DFT (r2SCAN) gives neutral Ti on the Zr site (TiZr) in monoclinic HfZr2TiO8 (#12) (36-atom cell, from the pure elements) a defect formation energy of 1.15 eV.